First-principles data

Calculations on Pd₅GaP (P4/mmm) with PBEsol yield a calculated band gap of 0.00 eV.
With Boltzmann equation in the hybrid HSE06, we obtain for CuPt-ordered Ga₀.₅Al₀.₅As (R3m) a share of the lattice thermal conductivity that is tunnelling between modes at 300 K by the Boltzmann equation in HSE06 of 0.18 %, a ratio of the best direction's lattice thermal conductivity to the worst's at 300 K by the Boltzmann equation in HSE06 of 1.18, a lattice thermal conductivity in its worst direction at 300 K by the Boltzmann equation in HSE06 of 39.24 W/(m K), a mean width of the phonons, as a share of their frequency, at 300 K by the Boltzmann equation in HSE06 of 0.32 % and a mean lattice thermal conductivity in HSE06 at 300 K of 44.0 W/(m K). In the lab, Ga0.5Al0.5As (alloy, F-43m) shows a thermal conductivity of 11 W/(m K) (alloy).
Calculations on Cd3ZnS4 (P-43m) with r2SCAN+rVV10 yield a lattice thermal conductivity along a at 300 K by the Boltzmann equation in r2SCAN of 9.38 W/(m K), a lattice thermal conductivity along b at 300 K by the Boltzmann equation in r2SCAN of 9.38 W/(m K), a lattice thermal conductivity along c at 300 K by the Boltzmann equation in r2SCAN of 9.38 W/(m K), a free path beyond which half of the heat is carried at 300 K by the Boltzmann equation in r2SCAN of 110.8 nm, a mean lattice thermal conductivity with one isotope of each element at 300 K by the Boltzmann equation in r2SCAN of 9.81 W/(m K) and a share of the heat-carrying phonons' scattering that is by four-phonon collisions at 300 K by the Boltzmann equation in r2SCAN of 29.6 %.
With Boltzmann equation in r2SCAN+U, we obtain for orthorhombic HoFeO₃ (remark: without scattering by spins) a ratio of the lattice thermal conductivity in r2SCAN+U at 300 K in the best direction to that in the worst of 1.14, a lattice thermal conductivity in r2SCAN+U at 300 K in the worst direction of 5.00 W/(m K) and a mean lattice thermal conductivity at 300 K by the Boltzmann equation in r2SCAN+U of 5.40 W/(m K).
With r2SCAN, we obtain for BaZnO₂ (P3₁21) (temperature: 300, carriers: electrons, doping: 19) a ratio of the best axis's peak power factor with electrons at 300 K by AMSET to the worst axis's at that doping of 1.1, a peak figure of merit with electrons at 300 K for an assumed lattice of 0.09, an electrons' deformation potential of 3.1 eV and an electronic permittivity, as AMSET was given it of 3.9.
With Boltzmann equation in r2SCAN, with Si's mass set to 72.6, we obtain for ordered ZnSn₀.₅Si₀.₅N₂ (Pmn2₁) (temperature: 300, mass of: Si, mass: 72.6) a share of the lattice thermal conductivity that is tunnelling between modes at 300 K by the Boltzmann equation in r2SCAN, with one element's mass changed of 0.43 %, a share of the heat-carrying phonons' scattering that is by four-phonon collisions at 300 K by the Boltzmann equation in r2SCAN, with one element's mass changed of 3.3 %, a free path beyond which half of the heat is carried at 300 K by the Boltzmann equation in r2SCAN, with one element's mass changed of 378.0 nm, a lattice thermal conductivity along a at 300 K by the Boltzmann equation in r2SCAN, with one element's mass changed of 42.49 W/(m K), a lattice thermal conductivity along b at 300 K by the Boltzmann equation in r2SCAN, with one element's mass changed of 35.44 W/(m K) and a lattice thermal conductivity along c at 300 K by the Boltzmann equation in r2SCAN, with one element's mass changed of 45.12 W/(m K).
With r2SCAN, we obtain for Mg₂Ni₃P (R3̄m) a volume of 12.6 Å³ per atom.
With r2SCAN, we obtain for BiMg2O2(PO4) (Cmcm) a density of 5.19 g/cm³, an energy above competing phases of -5 meV/atom and a cohesive energy of 5.11 eV/atom.
Calculations on Mg₂Al₂Se₅ (P3̄m1) with ensemble Monte Carlo (on r2SCAN's valleys corrected by HSE06) yield a fall of the electrons' velocity between the field of its maximum and twice that field of 11 %, a maximum drift velocity of electrons of 1.41 10⁷ cm/s, a field at which electrons reach 90% of their maximum velocity of 48 kV/cm, an electron mobility along the field by Monte Carlo of 400 cm²/(V s), a mean energy of electrons at 100 kV/cm of 0.218 eV and a mean velocity of electrons over their first 50 nm at 100 kV/cm of 1.70 10⁷ cm/s.
Calculations on Lu3GaO6 (R-3) (temperature: 300, mass of: O, mass: 58.7) with Boltzmann equation in r2SCAN, with O's mass set to 58.7 yield a share of the lattice thermal conductivity that is tunnelling between modes at 300 K by the Boltzmann equation in r2SCAN, with one element's mass changed of 7.18 %, a share of the heat-carrying phonons' scattering that is by four-phonon collisions at 300 K by the Boltzmann equation in r2SCAN, with one element's mass changed of 2.8 %, a free path beyond which half of the heat is carried at 300 K by the Boltzmann equation in r2SCAN, with one element's mass changed of 46.8 nm, a lattice thermal conductivity along a at 300 K by the Boltzmann equation in r2SCAN, with one element's mass changed of 6.59 W/(m K), a lattice thermal conductivity along b at 300 K by the Boltzmann equation in r2SCAN, with one element's mass changed of 6.59 W/(m K) and a lattice thermal conductivity along c at 300 K by the Boltzmann equation in r2SCAN, with one element's mass changed of 5.87 W/(m K).
With r2SCAN, we obtain for La₃ScO₆ (R3̄) a calculated least direct gap of 4.52 eV.
Calculations on TiW (Fd3̄m) with r2SCAN yield a largest atomic moment of 0.68 μB, a magnetisation of 0.32 T, a size of the spin polarisation at Fermi level of 24 % and a lead of parallel spins over the best other order of 10 meV per magnetic atom.